Co3Se12Ta4 [P-1]
functional: r²SCAN+rVV10
bulk elastic modulus: 41 GPa

Al2Ca3F14Na2 [I2_13]
functional: r²SCAN+rVV10
bulk elastic modulus: 65 GPa

La2Sn5 [Cmmm]
functional: r²SCAN+rVV10
bulk elastic modulus: 58 GPa

CuPtTe4 [P2/m]
functional: r2SCAN meta-GGA
bulk elastic modulus: 40 GPa

Sr2Au3Zn5 [Ibam]
functional: r2SCAN meta-GGA
bulk elastic modulus: 66 GPa

SmBi3O6 [Pa-3]
functional: r2SCAN meta-GGA
bulk elastic modulus: 66 GPa

Ca3Cu4Ge4 [Immm]
functional: r²SCAN+rVV10
bulk elastic modulus: 78 GPa

breyite (CaO3Si) [P-1]
functional: r2SCAN meta-GGA
bulk elastic modulus: 83 GPa
measured: CaO3Si (perovskite, Pm-3m): bulk modulus = 246 GPa (third-order Birch-Murnaghan fit, X-ray diffraction compression)